Computed values

1. V4InC2Sb (11-20) surface [P-6m2], film 4.6 angstroms in thickness: r2SCAN specific surface energy 1.96 J m-2
2. B1 plutonium monoantimonide (001) surface, film 6.2 angstroms in thickness: r2SCAN specific surface energy 0.51 J m-2
3. BaMg2AuAg intermetallic [I4mm], (100) surface, film 8.9 angstroms in thickness: r2SCAN specific surface energy 0.73 J m-2
4. BeCu2I4 [I-42m], (101) surface, 10.5 Å film: SevenNet-0 (machine-learned potential) specific surface energy 0.06 J m-2